1. a-HfO$_{2}$ with OH coverage of 6.7 nm⁻², surface Hf atom (bonded to 6 O, and to F of the adsorbate; 3.3 Å below the adsorbate-free surface's top heavy atom; one of 2 alike) beside intact adsorbed TaF5, surface coverage 0.84 nm⁻²: HSE06 ΔSCF on r2SCAN+rVV10 geometries (remark: its lab check passed, but had no case like this; one small patch, and a learned potential made the glass; its calibration, in a metal, may not carry over; less sure for a transition metal in a compound) core-level Hf 4f7/2 binding energy (from the vacuum level of the adsorbate-free surface, calibrated to one measured line) 20.78 eV